| Crystal | Symmetry | Case | Functional | Mean density of states in a window of roughly ±0.2 eV centred on E$_{F}$ [states/eV per atom] |
|---|---|---|---|---|
| Sc$_{6}$Sb$_{5}$Se (010) surface | C2/m | thickness t = 18.3 Å | SOGGA | 0.398 |
| La$_{4}$Sc (110) surface | I4/mmm | thickness t = 10.2 Å | r²SCAN | 1.699 |